formula	space group	functional	result
Fe3(AsO4)2(O2)4	P1	r2SCAN+U	elastic constant (C24) -12.4 GPa; elastic constant (C25) -6.7 GPa; elastic constant (C26) 4.0 GPa; elastic constant (C34) -20.2 GPa; elastic constant (C35) -7.8 GPa; elastic constant (C36) 0.1 GPa
orthorhombic V<sub>3</sub>WRu<sub>2</sub>	Cmmm, orthorhombic	r2SCAN	elastic constant (C11) 424 GPa; elastic constant (C12) 213 GPa; elastic constant (C13) 171 GPa; elastic constant (C22) 426 GPa; elastic constant (C23) 170 GPa; elastic constant (C33) 462 GPa
tetragonal SmCoGa<sub>5</sub>	P4/mmm, tetragonal	r2SCAN	elastic constant (C11) 188 GPa; elastic constant (C12) 40.4 GPa; elastic constant (C13) 50.5 GPa; elastic constant (C33) 186 GPa; elastic constant (C44) 56.2 GPa; elastic constant (C66) 56.1 GPa
cubic RuPtP	F-43m, cubic	r2SCAN	elastic constant (C11) 528 GPa; elastic constant (C12) 119 GPa; elastic constant (C44) 56.2 GPa